Computed values

## zinc-blende-type Al0.75Sc0.25N alloyed with Hf, with cation-site fractions of 18.8% Hf and 6.25% compensating vacancies, fully relaxed, single Al24Sc12Hf9N48 SQS
r2SCAN+rVV10 results
remark: not checked against measurements
a-axis length: 4.599 Å

## dimerized Si(100) (2×1) with a monolayer of H, one on each dimer atom, C atom (in C10H14IrO4; bonded to 3 H and C; one of 4 alike) of the adsorbed product of the step Si-H* + Ir(acac)3 → Si-Ir(acac)2* + Hacac, θ = 0.85 nm⁻²
r2SCAN+rVV10 results
remark: the product may have lower forms
d(C–H): 1.09 Å
d_C-C: 1.50 Å
z coordinate relative to the highest non-hydrogen atom of the slab without adsorbate: 3.5 Å

## dissociation of adsorbed O2 into 2 O adatoms on Rh(111) with CH2CHCH2 preadsorbed at 2.0 nm⁻², in-plane cell area 1.01 nm²
harmonic transition-state theory on optB88-vdW//rev-vdW-DF2 results
remark: the same calculation in rev-vdW-DF2 missed its lab check on clean surfaces' barriers
log10 kf(200 °C) in s⁻¹: 12.5
log10 kf(300 °C) in s⁻¹: 12.6
log10 kf(400 °C) in s⁻¹: 12.7
log10 kb (s⁻¹ per site, unit coverages) at 300 °C: -10.4

## adsorbate-free W(110), reaction OMe* + H* → MeOH (ligand's removal by adsorbed hydrogen; following MeOH → OMe* + H*), A = 1.13 nm² per surface cell
transition-state theory on RPBE//r2SCAN+rVV10 results
remark: not checked against measurements; the products lie above the transition state
log10 of the rate constant in s⁻¹ at 100 °C: -8.5
log10 of the rate constant in s⁻¹ at 200 °C: -3.8
log10 of the rate constant in s⁻¹ at 300 °C: -0.8
log10 of the rate constant in s⁻¹ at 400 °C: 1.4

## InGaZnO4 in a low-density amorphous state at 5.53 g/cm³, O atom (neighbours Ga at 1.86 Å (which has 4 O), Ga at 1.88 Å (4 O), In at 2.13 Å (5 O)), pristine, quenched model 4, 1 eV broadening, energies calibrated against the measured ZnO peak
r2SCAN with a full core hole results
remark: not checked against measurements; a learned potential made the glass
O K-edge XANES peak height (absolute cross section, peak 1 of 2): 1.20 Mb
σ_peak (O K-edge, 2nd of 2 peaks): 1.25 Mb

## amorphous AlOF, ligand transfer F* + AlCl(CH3)2 → Cl* + AlF(CH3)2, which hands Cl to a top Al atom (originally bonded to 4 F and 2 O), 1.39 nm² cell
r2SCAN+rVV10 results
remark: one site of one small amorphous model; the starting site has a lower form
length of the newly formed Cl-Al bond in the product: 2.17 Å

## β-Si3N4(0001) with 6.0 OH and 6.0 NH per nm², trichloro(cyclopentadienyl)hafnium adsorbed, 1.50 nm² cell
HSE06-D3(BJ)//r2SCAN+rVV10 results
remark: not checked against measurements; includes a surface proton's move; the slab has a lower form
energy change on adsorption of the intact molecule (negative if bound): -1.31 eV

## Sn-site Cu in free-standing 1T-SnS2 single layer
HSE06 hybrid DFT results
remark: not checked against measurements
formation energy when neutral (from fcc Cu and α-Sn): 2.76 eV

## gaseous Sn(OH)(dmap), name: (1-dimethylamino-2-propoxo)(hydroxo)tin
binary-encounter-Bethe (BEB) theory on Hartree-Fock orbitals with an ωB97M-V threshold results
remark: not checked against measurements
total electron-impact ionization cross section Q_ion(70 eV): 21.5 Å²
total electron-impact ionization cross section Q_ion(100 eV): 21.2 Å²
total electron-impact ionization cross section Q_ion(200 eV): 17.1 Å²
total electron-impact ionization cross section Q_ion(500 eV): 10.1 Å²
total electron-impact ionization cross section Q_ion(1000 eV): 6.17 Å²

## pristine TiN(100), ordered monolayer of the thiol C6H6S (R-SH → RS* + ½ H2, R = phenyl), 3.74 × 10¹⁴ molecules/cm², 1 per cell
rev-vdW-DF2 results
remark: this kind of calculation missed its lab check; such tilts were far too large
off-normal tilt of the molecular chains: 49 deg

## bare copper(111), reaction SiH2I2 → SiHI2* + H*, supercell area 0.88 nm², p_gas = 10 Pa
transition-state theory on optB88-vdW//r2SCAN+rVV10 results
remark: r2SCAN+rVV10 missed its lab check on sticking probabilities; the adsorbed molecule has a nearly broken bond; with estimated vibrations
log10 k_fwd (k_fwd in s⁻¹, adsorbed reactant) at 250 °C: 1.5

## gas-phase dissociation RhCp(CO) → RhCp + CO
B2GP-PLYP-D3(BJ)//ωB97X-D3(BJ) results
remark: not checked against measurements; a ground state's spin is unsure
bond dissociation energy at 0 K: 2.28 eV

## quartz (O2Si) (space group No. 154), phosphorus dopant on a silicon site next to a fluorine dopant on an oxygen site, charge -2, atom: P with 2 O at 1.67 Å and 1 Si at 2.44 Å, part of the defect
r2SCAN meta-GGA results
net Bader charge on P in the ground state: 1.15 e

## zincblende GeSi, carbon dopant on a silicon site, ordered structure, neutral charge state, defect concentration 1×10²⁰ cm⁻³
PBEsol (partly with r2SCAN force constants) + T-matrix and Boltzmann transport results
remark: the same calculation in r2SCAN missed its lab check; the real, disordered material conducts heat much less well
average phonon-defect scattering rate at 0.5 THz due to the mass difference only: 0.00058 ns⁻¹
average phonon-defect scattering rate at 1 THz due to the mass difference only: 0.0098 ns⁻¹
average phonon-defect scattering rate at 1.5 THz due to the mass difference only: 0.056 ns⁻¹
average phonon-defect scattering rate at 2 THz due to the mass difference only: 0.27 ns⁻¹
average phonon-defect scattering rate at 3 THz due to the mass difference only: 3.2 ns⁻¹
average phonon-defect scattering rate at 4 THz due to the mass difference only: 3.2 ns⁻¹

## amorphous In-Ga-Zn oxide (In:Ga:Zn = 4:2:3), O atom (neighbours Ga at 1.80 Å (which has 3 O), Zn at 1.97 Å (4 O), In at 2.05 Å (5 O); 2.92 Å from the defect) at an O vacancy (charge +1; the missing O was bonded to 1 In, 1 Ga and 2 Zn; nearest metals Ga at 1.7 Å, Zn at 2.1 Å, Zn at 2.2 Å, In at 2.4 Å and Zn at 3.5 Å)
LAK on r2SCAN geometries results
remark: not checked against measurements; a learned potential made the glass; this form is never the stable one in HSE06
A_iso(¹⁷O): -45.4 MHz
¹⁷O hyperfine principal value (smallest in magnitude): -35.6 MHz
oxygen-17 principal hyperfine parameter A of intermediate magnitude: -36.1 MHz
¹⁷O hyperfine tensor eigenvalue of greatest magnitude: -64.5 MHz

## amorphous In-Ga-Zn oxide (In:Ga:Zn = 1:3:2), Zn atom (bonded to 4 O; 3.38 Å from the defect) at interstitial H (charge -1; as H on metal; nearest metals Ga at 1.6 Å, Ga at 2.5 Å, Zn at 2.8 Å, Zn at 2.9 Å and Zn at 3.4 Å)
LAK on r2SCAN geometries results
remark: such values missed their lab check; a learned potential made the glass; usually not the lowest form at this charge; includes a lasting rearrangement of the glass
⁶⁷Zn NQCC (C_Q): -18.5 MHz

## Ge(100)-(2×1) with OH-Ge-Ge-H dimers, all oriented the same way along the row, reaction O-H* + HfCl4 → O-HfCl3* + HCl (first ligand exchange), A = 1.28 nm² per surface cell
r2SCAN+rVV10 results
Hf-O bond length of the newly formed bond in the product: 1.90 Å

## BN* → B* + N* on Si-terminated tetragonal WSi2(112)
harmonic transition-state theory on RPBE//rev-vdW-DF2 results
remark: the surface itself rearranges
log10 kf(200 °C) in s⁻¹: -1.2
log10 kf(300 °C) in s⁻¹: 1.3
log10 kf(400 °C) in s⁻¹: 3.0

## CF2 on the fully Si–OH terminated 4H-SiC(0001) surface, adsorbed as the whole molecule, 1.02 per square nanometre
ωB97M-V//r2SCAN+rVV10 results
remark: not checked against measurements; an idealized termination; at best metastable, as a reacted form is lower in r2SCAN+rVV10
binding energy to the surface (negative if bound): -0.24 eV

## non-crystalline In–Ga–Zn oxide with [In]:[Ga]:[Zn] = 2:1:1, Zn atom (bonded to 4 O; 3.34 Å from the defect) at an O vacancy (charge 0; the missing O was bonded to 1 Ga and 2 Zn; nearest metals Ga at 1.6 Å, Zn at 1.6 Å, Zn at 2.8 Å, Zn at 3.0 Å and Zn at 3.3 Å)
r2SCAN meta-GGA results
remark: such values missed their lab check; a learned potential made the glass
⁶⁷Zn NQCC (C_Q): 9.3 MHz
EFG tensor asymmetry: 0.83

## clean (111) surface of aluminum, Cl atom (in Cl3Si; bonded to Si; one of 2 alike) of reacted SiCl4 (split into Cl3Si (on Al) and Cl (on Al)), θ = 0.91 nm⁻²
PBEsol ΔSCF on r2SCAN+rVV10 geometries results
remark: its lab check passed, but had no case like this; other products may be lower
EB(Cl 2p3/2) (EF = 0, calibrated to one experimental line): 199.34 eV

## α-Al2O3, magnesium dopant on an aluminum site, charge 0, spin 1/2, about C1 symmetry, nucleus: O with 3 Al at 1.87 to 2.05 Å and 1 Mg at 2.34 Å, with the most spin
PBEsol on HSE06 geometries results
a_iso(¹⁷O): -23.7 MHz
¹⁷O anisotropic hfi parameter (A∥ − a)/2: -70.9 MHz
oxygen-17 quadrupole coupling constant (QCC): -6.69 MHz
N↑ − N↓ in the atom's Voronoi cell: 0.460 electrons

## O-site N in amorphous In-Zn mixed oxide ([In]:[Zn] = 2:1), 4-fold O site, pre-defect In–O distances 2.05/2.10/2.20/2.34 Å
HISS results
remark: a learned potential made the glass; not checked against measurements, and a related check on crystals missed; one site in one model
energy of reaction of ½N2 with the oxygen vacancy of charge 0 to give a filled site of charge -1 (Fermi level at the bottom of the conduction band, negative if energetically favourable): 1.56 eV
energy of reaction of ½N2 with the oxygen vacancy of charge +2 to give a filled site of charge -1 (Fermi level at the bottom of the conduction band, negative if energetically favourable): 2.89 eV

## α-AlF3(01-12) at the pentacoordinated surface site, reaction Al(C2H5)2* + F* + Zn(C2H5)2(g) → Al(C2H5)3* + ZnF(C2H5)(g) at a top Al atom (originally bonded to 5 F), surface area of 1.92 nm² per cell
ωB97M-V//r2SCAN+rVV10 results
remark: not checked against measurements; a state may be metastable
reaction energy of ligand uptake: 1.29 eV